| Crystal | Space group | System | Method | Result | lab value |
|---|---|---|---|---|---|
| MgHgZnTe₃(010) surface | Cm, No. 8 | 8.9 Å thin film | BEEF-vdW | calculated smallest direct gap 1.544 eV | - |
| Zr₃N₄ (zirconium(IV) nitride) | R3̄m, No. 166 | (112̄0) facet, 8.5 Å thin film | HISS | calculated smallest direct gap 2.185 eV | bulk Zr3N4 (cubic Th3P4 type, I-43d): band gap = 1.6 eV (direct; spectroscopy combined with theory, soft X-ray spectroscopy) |
| CsPbBiCl6 | P312 | (11-20) surface, 7.3 Å film | HSE06 | calculated smallest direct gap 4.685 eV | - |
| ZnSe (zinc selenide) | R3m, No. 160 | - | HSE06 | calculated smallest direct gap 2.476 eV | ZnSe (F-43m): band gap = 2.6 eV (0 K) |
| RbC | Pnma | (010) surface, 7.0 Å film | HSE06 | calculated smallest direct gap 3.027 eV | - |
| Ca₄AuAgN₂(010) surface | Amm2, No. 38 | 7.0 Å thin film | HSE06 | calculated smallest direct gap 0.217 eV | - |
| Al₄P₂AsSb(112̄0) surface | P3m1, No. 156 | 8.0 Å thin film | PBEsol+D3(BJ) | calculated smallest direct gap 1.268 eV | - |
| Ca₂CdAsBi(100) surface | Cmc2₁, No. 36 | 4.5 Å thin film | LDA | calculated smallest direct gap 0.248 eV | - |
| rutile tin dioxide | - | - | HSE12 | calculated smallest direct gap 3.435 eV | band gap = 3.6 eV (bulk) |
| CaAlSiH | P3m1 | (11-20) surface, 4.1 Å film | HSE06 | calculated smallest direct gap 1.575 eV | - |
| titanium dioxide-II(110) surface | Pbcn, No. 60 | 7.0 Å thin film | HISS | calculated smallest direct gap 5.428 eV | bulk TiO2 (anatase, I41/amd): smallest direct gap = 3.5 eV |
| CsTiSeS2 | P-1 | (110) surface, 10.3 Å film | HSEsol | calculated smallest direct gap 1.063 eV | - |
| Te2As2S | R-3m | sheet, 1 layer | HSE12s | calculated smallest direct gap 1.432 eV; directional harmonic mean hole mass ⟨1/m_h*⟩⁻¹ 0.352 m_0 | - |
| In2GaPSb2 | I-4m2 | (100) surface, 6.6 Å film | mBEEF | calculated smallest direct gap 0.617 eV | - |
| CaZrO3 | Cmcm | (010) surface, 15.5 Å film | HISS | calculated smallest direct gap 3.212 eV | - |
| HfSeTe | Cm | sheet, 1 layer | HSE06+D3(BJ) | calculated smallest direct gap 0.492 eV | - |